Simulation summary

WC gives cubic LaIn3 (Pm-3m, #221) (remark: doubtful) a density of states N(E) averaged over approximately EF ± 0.2 eV of 0.588 states/eV per atom and an average vF of 4.716 10⁵ m/s.

r²SCAN+rVV10 predicts that monoclinic NiPtBi3 (P2_1/m, #11) (+1.5% [001] uniaxial strain) has a density of states N(E) averaged over approximately EF ± 0.2 eV of 0.463 states/eV per atom.

r²SCAN+SOC gives tetragonal MgIr2Sn2 (P4/nmm, #129) (remark: doubtful) a density of states N(E) averaged over approximately EF ± 0.2 eV of 0.304 states/eV per atom.

DFT-LDA predicts that orthorhombic TiMo (Pmmn, #59) has a density of states N(E) averaged over approximately EF ± 0.2 eV of 0.991 states/eV per atom.

DFT-LDA gives monoclinic Si7C (Pm, #6) (+2% isotropic strain within the (100) plane) a density of states N(E) averaged over approximately EF ± 0.2 eV of 0.077 states/eV per atom.

vdW-DF-cx gives tetragonal Mo3Pt5 (P4/mmm, #123) a density of states N(E) averaged over approximately EF ± 0.2 eV of 0.740 states/eV per atom.

r2SCAN meta-GGA predicts that orthorhombic HfNb2N (Cmc2_1, #36) has a density of states N(E) averaged over approximately EF ± 0.2 eV of 0.594 states/eV per atom.

optB88-vdW gives HfNbSiGe (P21/m) a density of states N(E) averaged over approximately EF ± 0.2 eV of 0.451 states/eV per atom.

r2SCAN meta-GGA gives tetragonal Ru5CoAl4 (P4/mmm, #123) a density of states N(E) averaged over approximately EF ± 0.2 eV of 0.628 states/eV per atom, a DOS spin polarization near EF of 11.32 % and a highest spin moment of any atom of 2.338 Bohr magnetons.

LDA (VWN) predicts that hexagonal gold monosulfide (P6_3/mmc, #194) has a density of states N(E) averaged over approximately EF ± 0.2 eV of 0.681 states/eV per atom and an average vF of 4.818 10⁵ m/s.

AM05 gives tetragonal Hf2FeIn (P4/mmm, #123) a density of states N(E) averaged over approximately EF ± 0.2 eV of 0.750 states/eV per atom, an average vF of 3.147 10⁵ m/s, a DOS spin polarization near EF of 25.91 % and a highest spin moment of any atom of 0.877 Bohr magnetons.

r2SCAN meta-GGA predicts that cubic RhCo7 (Fm-3m, #225) has a density of states N(E) averaged over approximately EF ± 0.2 eV of 0.725 states/eV per atom, a DOS spin polarization near EF of -63.59 % and a highest spin moment of any atom of 1.988 Bohr magnetons.